Simulation summary

DFT-r2SCAN gives the (1 1 0) face of tetragonal RhNb₄Ta₃ (P4/mmm) (6.9 Å film) a density of states within about 0.2 eV of the Fermi level of 1.260 states/eV per atom.

DFT-r2SCAN gives the (11-20) face of hexagonal SnTi₄N₂O (P-6m2) (6.1 Å film) a density of states within about 0.2 eV of the Fermi level of 0.631 states/eV per atom.